DFT results

Compound & System & Method & Remark & Result \\
\hline
the aqueous oxidation of the Si-Si bond of Si(SiH3)F2-SiH3 (a cluster model of silicon) by ClO⁻ & 3 further explicit waters, etchant at 1 mol/L, multistep oxidation & LC-ωPBE-D3(BJ)/SMD//B3LYP-D4 & this method missed its lab check; rough, as its top isn't a saddle & effective activation Gibbs energy at 25 °C (maximum rise above the lowest preceding minimum, reactants and off-path minima included) 47.8 kJ/mol; common logarithm of the transition-state theory (TST) rate per bond per second in 1 molar etchant at 25 °C 4.4 \\
Si–Si bond rupture in aqueous medium with HF as the etching species (silicon represented by the cluster Si(OH)F2–SiH3) & explicit solvation by 3 further H2O, 1 mol dm⁻³ etchant, by an associative mechanism & r²SCAN-D4/SMD//B3LYP-D4 & this method missed its lab check & largest free energy barrier at 25 °C measured from the reactants or any preceding minimum 87.9 kJ/mol; common logarithm of the transition-state theory (TST) rate per bond per second in 1 molar etchant at 25 °C -2.6 \\
aqueous Si–N cleavage in a silicon nitride cluster model (ring SiF2NH(SiH2NH)2, site SiF2-NH, etching species HF2⁻) & explicit solvation by 3 further H2O, 1 mol dm⁻³ etchant, by an associative mechanism & LC-ωPBE-D3(BJ)/SMD//B3LYP-D4 & this method missed its lab check; ωB97M-V's Si-N barriers are far below those from measured etch rates & largest free energy barrier at 25 °C measured from the reactants or any preceding minimum 66.9 kJ/mol; common logarithm of the transition-state theory (TST) rate per bond per second in 1 molar etchant at 25 °C 1.1 \\
B(OH)2-OSi(OH)3 + H2SO4 reaction in water (B–O cleavage, borosilicate glass cluster model) & with 3 extra waters treated explicitly, 1 mol L⁻¹ preassembled etchant, via an associative path other than the lowest path identified & r²SCAN-D4/SMD//B3LYP-D4 & this method missed its lab check & largest free energy barrier at 25 °C measured from the reactants or any preceding minimum 55.7 kJ/mol \\
wet-chemical oxidation of SiGe by aqueous peracetic acid as modeled at the Si-H bond of the Si(GeH3)2(OH)-H cluster & stepwise oxidative pathway, 1 M etchant, 3 added explicit waters & LC-ωPBE-D3(BJ)/SMD//B3LYP-D4 & this method missed its lab check & largest free energy barrier at 25 °C measured from the reactants or any preceding minimum 117.1 kJ/mol; common logarithm of the transition-state theory (TST) rate per bond per second in 1 molar etchant at 25 °C -7.7 \\
Si-Si bond breaking by a pair of HF molecules in water for silicon modeled as a Si(SiH3)(OH)2-SiH3 cluster & associative reaction path, 1 M etchant as a preformed complex, 3 added explicit waters & ωB97M-V/SMD//B3LYP-D4 & this method missed its lab check & largest free energy barrier at 25 °C measured from the reactants or any preceding minimum 74.7 kJ/mol; common logarithm of the transition-state theory (TST) rate per bond per second with 1 molar pre-associated etchant at 25 °C -0.3 \\
aqueous-phase oxidation by the HO2⁻ anion of the Si–H bond in SiGe modeled as a Si(GeH3)F2–H cluster & stepwise oxidative pathway, 1 M etchant, 3 added explicit waters & ωB97M-V/SMD//B3LYP-D4 & this method missed its lab check; probably too high, as this functional overestimates saddles with a long O-O bond & largest free energy barrier at 25 °C measured from the reactants or any preceding minimum 75.9 kJ/mol; common logarithm of the transition-state theory (TST) rate per bond per second in 1 molar etchant at 25 °C -0.5; per-bond log_10(k_TST/L mol⁻¹ s⁻¹) at 25 °C in the dilute limit 8.2 \\
the aqueous cleavage of the Ge-O bond of Ge(OH)2F-OSiH3 (a cluster model of SiGe's oxide) by H3PO4 & 3 further explicit waters, etchant at 1 mol/L, an alternative to the lowest path found, associative path & PBE0-D3(BJ)/SMD//B3LYP-D4 & this method missed its lab check & largest free energy barrier at 25 °C measured from the reactants or any preceding minimum 47.8 kJ/mol \\
aqueous oxidation of the Si-Si bond of SiH3-SiH3 (a cluster model of silicon) by H2O2 & stepwise oxidative pathway, 1 M etchant, 3 added explicit waters & DLPNO-CCSD(T)/CBS//B3LYP-D4 plus ωB97M-V/SMD solvation & this method missed its lab check & largest free energy barrier at 25 °C measured from the reactants or any preceding minimum 143.1 kJ/mol; common logarithm of the transition-state theory (TST) rate per bond per second in 1 molar etchant at 25 °C -12.3 \\
the aqueous cleavage of the Si-O bond of Si(OSiH3)2(OH)-OSiH3 (a cluster model of SiO2) by NH3 & 3 further explicit waters, etchant at 1 mol/L, an alternative to the lowest path found, associative path & ωB97M-V/SMD//B3LYP-D4 & this method missed its lab check & largest free energy barrier at 25 °C measured from the reactants or any preceding minimum 121.6 kJ/mol \\
aqueous cleavage of the Si-H bond of SiH(SiH3)2-H (a cluster model of silicon) by two HF & associative reaction path, 1 M etchant as a preformed complex, 3 added explicit waters & PBE0-D3(BJ)/SMD//B3LYP-D4 & this method missed its lab check & largest free energy barrier at 25 °C measured from the reactants or any preceding minimum 90.9 kJ/mol; common logarithm of the transition-state theory (TST) rate per bond per second with 1 molar pre-associated etchant at 25 °C -3.1 \\
aqueous oxidation of the Si-Si bond of SiH(SiH3)2-SiH3 (a cluster model of silicon) by H2O2 with F⁻ & extra explicit H2O: 3, etchant: 1 M and preassociated, oxidation: multistep & PBE0-D3(BJ)/SMD//B3LYP-D4 & this method missed its lab check & largest free energy barrier at 25 °C measured from the reactants or any preceding minimum 94.8 kJ/mol; common logarithm of the transition-state theory (TST) rate per bond per second with 1 molar pre-associated etchant at 25 °C -3.8 \\
aqueous cleavage of the Si-C bond of Si(OH)3-CH2Cl (a cluster model of a low-k film, as made or after a plasma) by HF & explicit solvation by 3 further H2O, 1 mol dm⁻³ etchant, by an associative mechanism & DLPNO-CCSD(T)/CBS//B3LYP-D4 plus ωB97M-V/SMD solvation & this method missed its lab check & largest free energy barrier at 25 °C measured from the reactants or any preceding minimum 152.1 kJ/mol; common logarithm of the transition-state theory (TST) rate per bond per second in 1 molar etchant at 25 °C -13.8 \\
wet chemical oxidation of the Si-Si bond in silicon (cluster model Si(OH)3-SiH3) by aqueous ClO⁻ & one-step oxidation pathway at c_etchant = 1 M, model with 3 additional explicit H₂O & r²SCAN-D4/SMD//B3LYP-D4 & this method missed its lab check & largest free energy barrier at 25 °C measured from the reactants or any preceding minimum 30.2 kJ/mol; common logarithm of the transition-state theory (TST) rate per bond per second in 1 molar etchant at 25 °C 7.5 \\
the aqueous cleavage of the Hf-N bond of Hf(NH2)3-NHHf(NH2)3 (a cluster model of a nitrogen-rich nitride of Hf) by H2O2 (keeping its O-O bond) & 3 further explicit waters, etchant at 1 mol/L, an alternative to the lowest path found, a path on which the metal first binds the new group & ωB97M-V/SMD//B3LYP-D4 & this method missed its lab check; the metal has fewer neighbors than in many solids, so may react far more easily than its film; the metal may hold too few waters; ωB97M-V's barriers on metals are below measured ones; forms with a further bridge, which can be much lower, were left out & largest free energy barrier at 25 °C measured from the reactants or any preceding minimum 57.9 kJ/mol \\
the aqueous cleavage of the Si-O bond of Si(OH)3-OH by HCl & 3 further explicit waters, etchant at 1 mol/L, its parts already together, associative path & ωB97M-V/SMD//B3LYP-D4 & this method missed its lab check & largest free energy barrier at 25 °C measured from the reactants or any preceding minimum 71.7 kJ/mol; common logarithm of the transition-state theory (TST) rate per bond per second with 1 molar pre-associated etchant at 25 °C 0.2 \\